Calculated properties

Crystal; Space group; System; Functional; Remark; Result
amorphous Ga-Zn oxide (Ga:Zn = 1:5); -; "Zn atom (neighbours O at 1.92, 2.05 and 2.12 Å; H at 1.63 Å; nearest metal Zn at 2.95 Å; 1.63 Å from the defect) at an O vacancy holding one H (charge +1; as H on metal; the missing O was bonded to 4 Zn; nearest metals Zn at 1.8 Å, Zn at 1.9 Å, Zn at 2.6 Å, Zn at 2.7 Å and Zn at 3.1 Å)"; HSE06 ΔSCF on r2SCAN geometries; "not checked against measurements; a learned potential made the glass; without the cell's charged background, about 0.2 eV higher per unit of positive charge"; Zn 2p core-level binding energy shift relative to the Zn average in the defect-free film 0.81 eV
In-Zn-O in the amorphous phase (In:Zn at. ratio 2:1); -; "Zn atom (neighbours O at 1.90, 2.03 and 2.06 Å; H at 1.70 Å; nearest metal Zn at 2.83 Å; 1.7 Å from the defect) at two interstitial H from a split H2 (charge 0; as one H on metal and a hydroxyl; the metals nearest to either H are Zn at 1.7 Å, In at 2.1 Å, In at 2.6 Å, In at 2.8 Å and In at 2.9 Å)"; r2SCAN ΔSCF; "not checked against measurements; a learned potential made the glass"; Zn 2p core-level binding energy shift relative to the Zn average in the defect-free film 0.12 eV
amorphous Ga-Zn oxide (Ga:Zn = 1:2); -; "Zn atom (with a share of the trapped electrons; neighbours O at 1.90, 1.99 and 2.29 Å; nearest metal Zn at 2.40 Å; 1.69 Å from the defect) at an O vacancy (charge 0; the missing O was bonded to 1 Ga and 3 Zn; nearest metals Zn at 1.7 Å, Zn at 1.8 Å, Zn at 1.9 Å, Ga at 3.0 Å and Zn at 3.2 Å)"; LAK ΔSCF on r2SCAN geometries; "not checked against measurements; a learned potential made the glass; includes a lasting rearrangement of the glass"; Zn 2p core-level binding energy shift relative to the Zn average in the defect-free film -0.07 eV
zinc-blende ZnS; F-43m; Ag on Zn's site next to a vacancy of S, charge -1, atom: Zn with 3 S at 2.40 Å and 1 Ag at 2.66 Å, 2.0 Å from the defect; r2SCAN ΔSCF; such values missed their lab check, which had only other elements; "Zn 2p core-level shift relative to the perfect crystal -0.34 eV; initial-state Zn 2p binding-energy shift with respect to the pristine crystal -0.22 eV; core-hole screening component of the zinc 2p XPS chemical shift vs. the defect-free crystal -0.12 eV"
amorphous In-Ga-Zn oxide (In:Ga:Zn = 2:1:2); -; "Zn atom (with a share of the trapped electrons; neighbours O at 2.05, 2.07 and 2.13 Å; nearest metal Ga at 2.46 Å; 1.16 Å from the defect) at an O vacancy (charge 0; the missing O was bonded to 1 Ga and 3 Zn; nearest metals Zn at 1.2 Å, Ga at 1.9 Å, Zn at 2.3 Å, Zn at 2.6 Å and Zn at 3.6 Å)"; LAK ΔSCF on r2SCAN geometries; "not checked against measurements; a learned potential made the glass"; Zn 2p core-level binding energy shift relative to the Zn average in the defect-free film 0.24 eV
amorphous mixed oxide of indium, gallium and zinc in the atomic proportions 5:1:3; -; "Zn atom (neighbours O at 1.94, 1.94 and 1.98 Å; H at 1.62 Å; nearest metal Zn at 2.85 Å; 1.62 Å from the defect) at an O vacancy holding one H (charge -1; as H on metal; the missing O was bonded to 2 In and 2 Zn; nearest metals In at 1.7 Å, In at 2.0 Å, Zn at 2.3 Å, Zn at 2.9 Å and Ga at 3.6 Å)"; HSE06 ΔSCF on r2SCAN geometries; "not checked against measurements; a learned potential made the glass; it may ionize in a larger cell; metals trap two of the electrons, and in HSE06 such forms are almost never as stable as charge +1; without the cell's charged background, about 0.2 eV higher per unit of positive charge"; Zn 2p core-level binding energy shift relative to the Zn average in the defect-free film 0.13 eV